DFT results

formula, space group, case, method, remark, result
AlN, -, "complex formed by hydrogen in an interstitial position and aluminum-site zirconium, charge 0, atom: N with 3 Al at 1.86 to 1.91 Å and 1 Zr at 2.05 Å, 2.1 Å from the defect", r²SCAN, -, ground-state Bader charge of N -2.18 e; change in N Bader charge relative to the perfect crystal 0.22 e
V_Si near the interface of HfO₂ over SiO₂ on Si₀.₅Ge₀.₅(001) biaxially strained to Si, -, "7.4 Å into the Si0.5Ge0.5 from interface 1, the upper (001) face of Si0.5Ge0.5 against SiO2, at a site bonded to 4 Si", HSE, one site in one model; this method missed its lab check, isotropic 29Si hyperfine parameter at the most spin-polarized atom in charge state -1 -510.6 MHz
CuZn, #221, "in tension along [111], other stresses relaxed", r²SCAN, -, "ε_trans (⊥ load, ⊥ [11̄0]) at ε_axial = +1% -0.2 %; ε_trans (⊥ load, ⊥ [11̄0]) at ε_axial = +2.5% -0.5 %"
alpha-quartz SiO2, P3221, "Zr on Si's site next to Zr on Si's site, charge +1, spin 1/2, about C1 symmetry, nucleus: Si with 4 O at 1.60 to 1.62 Å, 3.26 Å from the atom with the most spin", DD-PBE0 on HSE06 geometries, -, spin-up minus spin-down electron count in the atom's Voronoi cell 0.000 electrons
zircon (O₄SiZr), -, "complex formed by hydrogen in an interstitial position and silicon-site phosphorus, charge -1, spin 1/2, about C1 symmetry, nucleus: O with 1 Si at 1.61 Å and 2 Zr at 2.19 to 2.23 Å, 2.23 Å from the atom with the most spin", DD-PBE0 on HSE06 geometries, "this charge is never the stable one; the sign means little, as η is near 1", quadrupolar coupling constant χ of oxygen-17 -2.79 MHz
gas-phase oxidative addition of HF to Ni(CO)₃ to form NiHF(CO)₃, -, -, transition-state theory with Eckart tunneling on PBE0-D3(BJ)//ωB97X-D3(BJ), the same calculation in ωB97M-V missed its lab check on rates; may be far slower at low pressure, log₁₀ of the rate coefficient in cm³ molecule⁻¹ s⁻¹ at 100 °C in the high-pressure limit -35.4; log₁₀ of the rate coefficient in cm³ molecule⁻¹ s⁻¹ at 200 °C in the high-pressure limit -30.5; log₁₀ of the rate coefficient in cm³ molecule⁻¹ s⁻¹ at 300 °C in the high-pressure limit -27.3; log₁₀ of the rate coefficient in cm³ molecule⁻¹ s⁻¹ at 400 °C in the high-pressure limit -25.0
a-InGaZnO (In:Ga:Zn = 10:1:1), -, "In atom (bonded to 5 O; to 6 O without the defect; 3.95 Å from the defect) at interstitial H (charge +1; as a hydroxyl; nearest metals Ga at 2.4 Å, In at 2.6 Å, In at 2.8 Å, In at 2.9 Å and Zn at 3.2 Å)", LAK on r2SCAN geometries, "such values missed their lab check, which had only other elements; a learned potential made the glass; includes a lasting rearrangement of the glass", ¹¹⁵In C_Q 155 MHz
In-Zn-O in the amorphous phase (In:Zn at. ratio 5:1), -, "O atom (bonded to 4 In and 1 Zn; 3.44 Å from the defect) at an O vacancy holding one H (charge +1; as H on metal; the missing O was bonded to 2 In and 1 Zn; nearest metals Zn at 1.9 Å, In at 2.2 Å, In at 2.5 Å, Zn at 3.2 Å and In at 3.2 Å)", r²SCAN, such values missed their lab check; a learned potential made the glass, NQCC C_Q for ¹⁷O -2.42 MHz; EFG asymmetry parameter η 0.34
β-ZrF₄ (100) surface, -, "reaction Zr(acnac)2* + F* + Hacnac(g) → Zr(acnac)3* + HF(g) (acnac = 4-iminopent-2-en-2-olate) at a top Zr atom (originally bonded to 6 F), 1.54 nm² cell", RPBE//r2SCAN+rVV10, not checked against measurements; a state may be metastable; crowded by its periodic images, reaction energy ΔE for taking up the ligand 2.11 eV
amorphous In-Ga-Zn oxide (In:Ga:Zn = 1:1:4), -, "Zn atom (bonded to 5 O; to 4 O without the defect; 3.67 Å from the defect) at interstitial H (charge -1; as H on metal; nearest metals Zn at 1.6 Å, Ga at 2.2 Å, Ga at 2.6 Å, Ga at 3.0 Å and Zn at 3.1 Å)", HSE06 on r2SCAN geometries, such values missed their lab check; a learned potential made the glass; usually not the lowest form at this charge; includes a lasting rearrangement of the glass, nuclear quadrupole coupling constant C_Q of ⁶⁷Zn 9.0 MHz
unpassivated tetragonal W₂N(001) slab with the β-Mo₂N structure, -, "ordered monolayer of the thiol C18H38S (R-SH → RS* + ½ H2, R = octadecyl), 5.46 molecules per nm², 1 per cell", r2SCAN+rVV10 on rev-vdW-DF2 geometries, "not checked against measurements; the uncoated surface has a lower, rebuilt form", energy of reaction per attached molecule starting from the unfunctionalised substrate and the gas (negative if downhill) -3.82 eV
AuSn, #194, "(101̄0) face, NiAs-type structure, 18.9 Å slab, relaxed in the 1×1 cell, cut between atomic planes 1.26 Å apart, with Sn outermost on both sides, for the Sn atom 2.22 Å below the outermost atom", r²SCAN, -, outward displacement from the ideal bulk position 0.08 Å; lateral atomic relaxation from the bulk-truncated position 0.00 Å; Bader charge 0.67 e; d_min(Sn-Au) 2.793 Å
Pca2_1 HfO₂ (001) slab in vacuum (6 cation layers), -, "polar axis c, 1×2 cell, with 2 × (OH⁻ added on the positive face and H⁺ added on the negative face), doped with 1 Ta for Hf and 1 N for O per 52 Å² cell, dopants in the outermost cation layer at the polarization's positive face", r2SCAN+rVV10, not checked against measurements; includes a lasting rearrangement of the host, "average bond-vector distortion on doping, cation layer 1 counted from the P⁺ face 0.21 Å; average bond-vector distortion on doping, cation layer 2 counted from the P⁺ face 0.12 Å; average bond-vector distortion on doping, cation layer 3 counted from the P⁺ face 0.08 Å; average bond-vector distortion on doping, cation layer 4 counted from the P⁺ face 0.03 Å; average bond-vector distortion on doping, cation layer 5 counted from the P⁺ face 0.01 Å; average bond-vector distortion on doping, cation layer 6 counted from the P⁺ face 0.01 Å"
interstitial H near the SiO₂/Ge(001) interface, -, "2.4 Å into the amorphous SiO2 from interface 2, bonded to 1 O at charge +1, bonded to 1 H at charge -1", HSE, one site in one model; the defect moves or rebonds away from this site; its depth differs with its charge; this method missed its lab check, "+1/-1 trap level above the germanium valence band edge 0.39 eV; thermodynamic transition level (+1/-1), energy below the conduction band minimum of Ge 0.27 eV; Et − Ev (+1/-1), a-SiO₂ 4.09 eV; depth of the (+1/-1) defect level below the conduction band edge of amorphous SiO₂ 3.38 eV"
amorphous In-Ga-Zn oxide (In:Ga:Zn = 2:1:3), -, "O atom (bonded to 1 In and 3 Zn at 1.95 to 2.24 Å), defect-free, quenched sample 7", HSE06 on r2SCAN geometries, such values missed their lab check; a learned potential made the glass, NQCC C_Q for ¹⁷O -2.08 MHz
4H-CSi, -, "silicon-site calcium, 4H polytype, charge -1, spin 1/2, on the quasi-cubic site of Si, about Cs symmetry, nucleus: Si with 4 C at 1.87 to 1.89 Å, 3.21 Å from the atom with the most spin", r2SCAN on HSE06 geometries, -, spin-up minus spin-down electron count in the atom's Voronoi cell 0.000 electrons